Computed values

crystal; method; N-N distance (broken bond, in the product) [Å]; N-N Mayer bond order (broken bond, in the product); Ir-N distance (shorter new bond in the product) [Å]; Ir-N Mayer bond order (shorter new bond in the product); Ir-N distance (longer new bond in the product) [Å]; Ir-N Mayer bond order (longer new bond in the product)
the gas-phase oxidative addition Ir(C2H4)Cp + N2H4 → Ir(C2H4)(NH2)2Cp; ωB97X-D3(BJ); 2.61; 0.00; 2.05; 0.90; 2.06; 0.87